First-principles data

compound & space group & theory & result \\
\hline
orthorhombic Ca$_5$Au$_6$In & Immm, #71 & r2SCAN meta-GGA & nearest-neighbour Ca–Au distance 3.04 Å; nearest-neighbour Au–In distance 3.10 Å \\
triclinic CsPb$_2$GaCl$_8$ & P$\bar{1}$, #2 & r2SCAN+rVV10 & nearest-neighbour Ga–Cl distance 2.35 Å; nearest-neighbour Pb–Cl distance 2.74 Å; nearest-neighbour Cs–Cl distance 3.47 Å \\
triclinic C$_{19}$H$_{12}$Cl$_2$N$_2$O$_4$ & P$\bar{1}$, #2 & r2SCAN+rVV10 & nearest-neighbour C–Cl distance 1.73 Å \\
monoclinic PdH$_2$Br$_6$ & C2/c, #15 & r2SCAN+rVV10 & nearest-neighbour H–Br distance 1.52 Å; nearest-neighbour Pd–Br distance 2.44 Å \\
cubic Ti$_2$IrGa & F$\bar{4}$3m, #216 & r2SCAN meta-GGA & nearest-neighbour Ti–Ga distance 2.69 Å; nearest-neighbour Ti–Ir distance 2.69 Å; Ti–Ti nearest-neighbor distance 2.69 Å \\
Tl2(BF4)F4 & C222 & r2SCAN meta-GGA & nearest-neighbour B–F distance 1.40 Å; nearest-neighbour Tl–F distance 2.17 Å \\
orthorhombic RbScF$_4$ & Cmcm, #63 & r2SCAN meta-GGA & nearest-neighbour Sc–F distance 1.95 Å; nearest-neighbour Rb–F distance 2.74 Å \\
hexagonal Ti$_2$RhGa$_3$ & P6$_3$/mmc, #194 & r2SCAN meta-GGA & nearest-neighbour Rh–Ga distance 2.48 Å; Ga–Ga nearest-neighbor distance 2.55 Å; Ti–Ti nearest-neighbor distance 2.72 Å \\